{"formula": "BiCl2F", "sg": "P4/mmm, no. 123", "xc": "r2SCAN", "remark": "doubtful: the cell and its end members may not have kept one structure", "alloy formation enthalpy from the Pm-3m parent compounds BiF3 and BiCl3 [meV/atom]": -5.512}